Simulation summary

Q: What does DFT-PBE give for a neutral As vacancy in Al4P3As [R3m] (32-atom cell, from the pure elements)?
A: The formation energy is 3.8 eV.

Q: What does PBE+U give for tetragonal Rb<sub>2</sub>NiO<sub>2</sub> [I4/mmm]?
A: The largest spin moment on one atom is 1.522 μB.

Task: estimate the DFT-PBEsol result for Li2ZrRh4Bi [R-3m].
Answer: density of states within about 0.4 eV of the Fermi level 0.339 states/eV per atom

Task: estimate the rVV10 result for a neutral bismuth vacancy (5-fold site) in monoclinic BiCl [C2/m] (Cl-rich case, periodic cell with 24 atoms) (remark: doubtful).
Answer: formation energy -0.1 eV

Q: What does r²SCAN+D3(BJ)-ATM+SOC give for trigonal AuCuSn<sub>2</sub> [P-3m1]?
A: The calculated band gap is 0.0 eV.

Task: estimate the DFT-PBE result for monoclinic ordered Hf<sub>0.5</sub>Ti<sub>0.5</sub>Ge<sub>0.5</sub>Si<sub>1.5</sub>(100) surface [C2] (thickness t = 8.6 Å).
Answer: work function 4.1 eV

Measurements on SiO2 (amorphous) find an ionisation energy of 9.4 eV.
Q: What does HSE06@PBE give for the (110) surface of orthorhombic tridymite (SiO2) [C2221] (13.2 Å film)?
A: The ionization potential is 7.9 eV.

Task: estimate the DFT-PBE result for a vanadium-on-silicon substitution (site 6 of 6) in trigonal Si<sub>6</sub>CGe<sub>5</sub> [P3m1] (1 in every 18 substituted).
Answer: density of states within about 0.4 eV of the Fermi level 0.151 states/eV per atom, spin polarisation near the Fermi level 35.00 %, net spin moment of the cell 1.26 μB and largest spin moment on one atom 1.488 μB